Simulation summary

1. tetragonal NbMo$_{2}$ in I4/mmm, No. 139, (001) surface, t$_{film}$ = 9.5 Å: DFT-LDA average DOS within approximately ±0.2 eV of the Fermi level 1.649 states/eV per atom
2. orthorhombic WCr in Imma, No. 74, (001) surface, t$_{film}$ = 17.0 Å: HSE06 hybrid DFT (remark: doubtful: it includes the strain energy of another functional's geometry) surface energy per unit area 3.64 J/m^2
3. monoclinic SnSi$_{4}$C$_{5}$ in Cm, No. 8, boron-for-carbon substitution (B$_{C}$) (site 2 of 5), substitution level 1/15: DFT-LDA theoretical maximum bandgap in the neighbourhood of the Fermi energy 1.026 eV, theoretical gap between the highest occupied and lowest unoccupied levels 0.000 eV
4. rhombohedral cadmium(II) bromide in R$\bar{3}$m, No. 166: HSE12s theoretical E$_{g}$ (direct) 4.236 eV
5. rhombohedral Mg$_{4}$PtSi$_{2}$ in R$\bar{3}$m, No. 166, (11$\bar{2}$0) surface, t$_{film}$ = 4.4 Å: HSE06 hybrid DFT theoretical VBM–CBM gap 0.00 eV
6. monoclinic CsMgTlTe$_{2}$ in C2/m, No. 12, (010) surface, t$_{film}$ = 9.4 Å: DFT (PBEsol) EA 2.43 eV
7. rhombohedral CaScBi$_{2}$ in R$\bar{3}$m, No. 166, antimony-for-bismuth substitution (Sb$_{Bi}$), substitution level 1/14: r2SCAN meta-GGA average DOS within approximately ±0.4 eV of the Fermi level 0.540 states/eV per atom
8. rhombohedral SrCaRhGa in R3m, No. 160, (11$\bar{2}$0) surface, t$_{film}$ = 4.3 Å: HSE06 hybrid DFT (remark: doubtful: it includes the strain energy of another functional's geometry) surface energy per unit area 0.60 J/m^2
9. monoclinic In$_{3}$Ga$_{5}$Al$_{2}$P$_{6}$As$_{4}$ in C2, No. 5: r2SCAN meta-GGA heat of formation -0.47 eV per atom
10. hexagonal titanium(II) sulfide in P6$_{3}$/mmc, No. 194, iron-for-titanium substitution (Fe$_{Ti}$), substitution level 1/18: HSEsol highest spin magnetic moment among all atomic sites 3.116 Bohr magnetons
11. monoclinic In$_{2}$Al$_{4}$As$_{3}$Sb$_{3}$ in Cm, No. 8: DFT-LDA (remark: doubtful: it includes the strain energy of another functional's geometry) heat of formation -0.21 eV per atom
12. tetragonal TaSiTe in P4/nmm, No. 129, atomically thin sheet, 1-layer: r2SCAN+D3(BJ) theoretical VBM–CBM gap 0.00 eV
13. tetragonal Y$_{5}$Cu$_{4}$Ga in P4/mmm, No. 123: r2SCAN meta-GGA heat of formation -0.33 eV per atom
14. tetragonal Ru2NdGe2 in I4/mmm, no. 139, (100) surface, 6.3-Å-thick slab: r2SCAN meta-GGA vacuum work function 4.21 eV
15. tetragonal Fr$_{2}$AsCl$_{5}$ in I4mm, No. 107, neutral chlorine vacancy (V$_{Cl}$) (site 2 of 2), supercell of 32 atoms: HISS theoretical gap between the highest occupied and lowest unoccupied levels 2.577 eV, net spin magnetisation per cell 1 Bohr magnetons, highest spin magnetic moment among all atomic sites 0.381 Bohr magnetons
16. hexagonal Sc$_{10}$In$_{3}$Sb$_{3}$ in P$\bar{6}$2m, No. 189, neutral indium vacancy (V$_{In}$), 32-atom simulation cell, with respect to the elemental phases: r2SCAN meta-GGA defect formation enthalpy ΔH$_{f}$ 2.77 eV